{"compound": "Mo3WC4", "space_group": "No. 25", "method": "DFT (r2SCAN)", "DOS near E_F (about ±0.2 eV) [states/eV per atom]": 0.186}
{"compound": "Mo2N", "space_group": "No. 58", "method": "rev-vdW-DF2", "DOS near E_F (about ±0.2 eV) [states/eV per atom]": 0.641}